Simulation summary

With HISS, we obtain for an O vacancy with added H near the interface of Al2O3 on As-terminated GaAs(001) (1.8 Å into the amorphous Al2O3 from interface 1, the upper As-terminated (001) face of GaAs against Al2O3) (remark: one site in one model; one charge is only metastable; its depth differs with its charge; the same calculation in HSE06 missed its lab check) an ε(0/-1) − E_VBM, GaAs of -0.07 eV.